Computed values

r2SCAN meta-GGA predicts that the (Si_N + Hf_Si) complex in β-Si3N4 (charge +3, on the N site with 3 Si at 1.73 to 1.74 Å) (remark: such values missed their lab check) has an initial-state N 1s core-level binding energy shift relative to the pristine crystal, averaged over 2 atoms at 2.5 Å from the defect center (lower value of 2 inequivalent site types at that distance) of 1.99 eV, a mean N 1s BE shift vs. defect-free bulk in the initial-state approximation (2 atoms 2.5 Å from the defect centre, higher-valued of 2 groups at this distance) of 2.63 eV, an initial-state chemical shift of the N 1s binding energy with respect to the defect-free host, averaged over 2 atoms located 3.1 Å from the center of the defect of 1.12 eV, an initial-state N 1s ΔBE referenced to the defect-free host (1 atom, distance to defect center 3.3 Å, algebraic minimum over 2 nonequivalent sites at that distance) of 2.09 eV, an initial-state chemical shift of the nitrogen 1s binding energy, referenced to the perfect lattice, for the atom with the higher value of 2 distinct kinds lying 3.3 Å from the centre of the defect of 2.18 eV and an initial-state N 1s core-level binding energy shift relative to the pristine crystal, averaged over 2 atoms at 3.4 Å from the defect center (lower value of 2 inequivalent site types at that distance) of 1.25 eV.